DFT results

Crystal	Space group	Case	Functional	net magnetization [μ_B/atom]
Ag$_2$MnSiS$_4$	I$\bar{4}$2m, #121	spins 120° spiral	DFT-LDA	0.00
ZnCoS$_2$	P$\bar{4}$m2, #115	-	rVV10	0.00